Calculated properties

| crystal | symmetry | method | plasma frequency ωp of the free electrons [eV] |
|---|---|---|---|
| GaZr3O | #63 | r2SCAN, from the optical spectrum | 3.39 |
| PtMn3Ti4 | #47 | r2SCAN, from the optical spectrum | 3.98 |
| Ga3RuDy | #221 | r2SCAN, from the optical spectrum | 3.52 |
| NiNb4Ge | #124 | r2SCAN+rVV10, from the optical spectrum | 2.55 |
| Rh3CaGe7 | #167 | r2SCAN, from the optical spectrum | 2.78 |
| AgTe3 | #229 | r2SCAN+rVV10, from the optical spectrum | 6.81 |
| Y3RbTe4 | #194 | r2SCAN+rVV10, from the optical spectrum | 2.79 |
| WNb2TaS8 | #44 | r2SCAN, from the optical spectrum | 2.49 |